(100)-oriented Cd$_4$ZnS$_2$Se$_3$ surface (Imm2), film thickness 8.3 Å; PBEsol; calculated band gap: 1.57 eV
GeBiSbSe$_4$, freestanding sheet; PBEsol (remark: doubtful); work function: 5.61 eV
Ge$_2$SiN$_4$ (P2$_1$/m); PET-MAD-S 1.6 (machine-learned potential); volume: 11.6 Å³/atom
Hf$_3$S$_4$Se$_2$, neutral S-on-Se antisite (site 1 of 2) in a sheet, supercell of 27 atoms; HSE06; electron affinity: 4.75 eV
NbSb$_2$O$_3$ (P4/mmm); r²SCAN+rVV10; density of states within about 0.4 eV of the Fermi level: 0.378 states/eV per atom
In$_4$GaP$_3$As$_2$ (P1); PBE; volume: 26.4 Å³/atom
Bi2Sb2S3Te3 (Cm), (010) surface, 4.1 Å film; r²SCAN; electron affinity: 3.48 eV
Cu$_8$O$_3$S (P-42m), neutral vacant Cu site (next to 2 O), 24-site supercell, all Δμ = 0 relative to the elemental phases; PBEsol; formation energy: 0.59 eV